{"compound": "Pt6IrFe", "space_group": "I4/mmm", "method": "rMS-RPBEl", "formation energy [eV atom⁻¹]": -0.13}
{"compound": "NiSn4", "space_group": "P3121", "system": "on the lattice of IrSn4", "method": "r2SCAN", "second-order elastic constant C33 [GPa]": 104.6, "second-order elastic constant C44 [GPa]": 26.38, "polycrystalline Poisson's ratio ν (Hill average)": 0.311, "polycrystalline longitudinal sound velocity [km s⁻¹]": 3.540, "transverse sound velocity v_t of the polycrystalline aggregate [km s⁻¹]": 1.852, "Debye temperature derived from elastic moduli [K]": 215.8}
{"compound": "AlAu2Mg", "space_group": "Fm-3m", "method": "HSE06", "formation energy [eV atom⁻¹]": -0.49}
{"compound": "bismuthyl fluoride (BiOF)", "space_group": "R-3m", "system": "+3% shear strain between [1-100] and [0001]", "method": "HSE06+BSE", "binding energy E_b of the lowest-energy direct exciton [eV]": 0.424, "589 nm refractive index with excitonic contributions included": 2.341, "measured": "unstrained BiOF (zavaritskite, P4/nmm): refractive index = 2.213 (at 589 nm)"}
{"compound": "CdSn2S3", "space_group": "Cmmm", "method": "LDA", "remark": "doubtful: it includes the strain energy of another functional's geometry", "total energy with respect to the I4/mmm-ordered phase [meV per atom]": 0.754}
{"compound": "MnPdCoFe3", "space_group": "P3m1", "method": "PBEsol", "second-order elastic constant C44 [GPa]": 68.83, "polycrystalline Poisson's ratio ν (Hill average)": 0.304, "polycrystalline longitudinal sound velocity [km s⁻¹]": 5.117, "transverse sound velocity v_t of the polycrystalline aggregate [km s⁻¹]": 2.718, "Debye temperature derived from elastic moduli [K]": 395.8}
{"compound": "CoMn5", "space_group": "Amm2", "method": "SevenNet-0 (machine-learned potential)", "atomic volume [Å^3/atom]": 10.9}
{"compound": "Al2InB2As5", "space_group": "P1", "system": "P1 order with 63% unlike pairs", "method": "r2SCAN", "electron effective mass m* [m_0]": 0.38}
{"compound": "Pt7Au2", "space_group": "P-31m", "system": "on the lattice of Ru2Pt7", "method": "rMS-RPBEl", "D(E) averaged from about 0.2 eV below to about 0.2 eV above E_F [states/eV per atom]": 1.210}
{"compound": "Al2Zn2S2Se3", "space_group": "P-3m1", "method": "rev-vdW-DF2", "a [Å]": 3.783, "c [Å]": 15.52, "density [g/cm^3]": 4.193, "average distance from each atom to its closest neighbor [Å]": 2.374}
{"compound": "Re3Pt12Cu", "space_group": "P4/mmm", "method": "r2SCAN", "second-order elastic constant C33 [GPa]": 373.7, "second-order elastic constant C44 [GPa]": 125.0, "polycrystalline Poisson's ratio ν (Hill average)": 0.343, "polycrystalline longitudinal sound velocity [km s⁻¹]": 4.511, "transverse sound velocity v_t of the polycrystalline aggregate [km s⁻¹]": 2.207, "Debye temperature derived from elastic moduli [K]": 300.0}
{"compound": "Co2TiP2", "space_group": "I4/mmm", "method": "PBEsol", "density [g/cm^3]": 6.442, "average distance from each atom to its closest neighbor [Å]": 2.278, "a [Å]": 3.570, "c [Å]": 9.212, "average Ti-site bond length (16 nearest neighbors) [Å]": 2.831}